DFT (PBEsol) predicts that SnRuPtMn in F-43m (at 4 GPa) has an electronic density of states near the Fermi level (within about 0.2 eV) of 0.639 states/eV per atom, a mean Fermi speed of 3.355 10⁵ m/s, a spin polarization near the Fermi level of -11.70 % and a largest local spin magnetic moment μ_spin of 3.677 μ_B.
DFT (PBEsol) predicts that VTaSe4 in P2/c has an atomic volume of 20.1 Å³/atom.
r2SCAN+D3(BJ) gives C16H6S6 in C2/c (at 1.5 GPa) (remark: without LO-TO splitting) a highest-frequency Γ mode without LO–TO splitting of 3258 cm-1.
r2SCAN+rVV10 gives W2Mo2SeTe7 in P3m1 (-1% uniaxial strain along [1-100]) an atomic volume of 25.0 Å³/atom.
BEEF-vdW gives Ga2Co in Fddd (remark: doubtful: it includes the strain energy of another functional's geometry) an enthalpy of formation of -0.19 eV atom⁻¹.
HSE06+D3 predicts that CS14 in R-3m (at 0.5 GPa) (remark: without LO-TO splitting) has a highest-frequency Γ mode without LO–TO splitting of 1567 cm-1.
HSE06 hybrid DFT predicts that Cs3AsO4 in Imm2 has a crystallographic density Dx of 4.555 g/cm^3, an average nearest-neighbor distance of 2.132 Å, a cell length a of 6.474 Å, a unit-cell edge length b of 8.925 Å, a cell parameter along the c axis of 6.784 Å and a ⟨d⟩ from the As site to its 4 NNs of 1.703 Å.
HSE06 hybrid DFT predicts that AlCu2Au in F-43m (remark: doubtful: it includes the strain energy of another functional's geometry) has an enthalpy of formation of -0.25 eV atom⁻¹.
GAM gives Ni7Pt2 in P-31m an atomic volume of 12.3 Å³/atom.
r2SCAN meta-GGA gives NbMo2Ni in R-3m an electronic density of states near the Fermi level (within about 0.2 eV) of 0.932 states/eV per atom and a mean Fermi speed of 4.104 10⁵ m/s.
r2SCAN meta-GGA predicts that Mg4Pd2Y3 in C2/m (on the lattice of Y3Pd2Zn4) has an electronic density of states near the Fermi level (within about 0.2 eV) of 0.730 states/eV per atom.
DD-r2SCANH gives LiBSe2 in I-42d (-1% uniaxial strain along [001]) a calculated band gap of 3.26 eV.
DFT (PBEsol) predicts that V6MoFe in Cmmm has an enthalpy of formation of -0.12 eV atom⁻¹.
HSE06+D3 gives CO2 in P42/mnm (at 0.5 GPa) a calculated direct band gap of 8.829 eV.
HSE06 hybrid DFT predicts that Hf6SnBi2 in P-62m has an electronic density of states near the Fermi level (within about 0.2 eV) of 0.278 states/eV per atom.
DD-r2SCANH predicts that Ba3HfTiMnO9 in P3m1 has a largest local spin magnetic moment μ_spin of 2.931 μ_B.
DFT (PBEsol) predicts that Pb2HgMgP4 in I-4 has a calculated band gap of 0.00 eV.
MN15-L predicts that Mg4CdHgS6 in P1 has an electron band mass of 0.29 m_0.
PET-OMat-S (machine-learned potential) predicts that TiCr2MnSe6 in R3 has an atomic volume of 20.7 Å³/atom.
rMS-RPBEl gives Ga6Mg2N in Fm-3m an atomic volume of 18.1 Å³/atom.
r2SCAN meta-GGA gives Ga2CoTi in Cmcm (on the lattice of ZrCoGa2) a calculated band gap of 0.00 eV.
DFT (PBEsol) gives VTa2NiSi4 in Pmm2 (at 3 GPa) an atomic volume of 13.7 Å³/atom.
MGGAC predicts that BiCd2AcO6 in R3 (-2.4% biaxial strain in the (0001) plane) has an electron band mass of 0.31 m_0.
MACE-MPA-0 (machine-learned potential) predicts that AlNi2Mg in P4/mmm has a K0 of 112 GPa.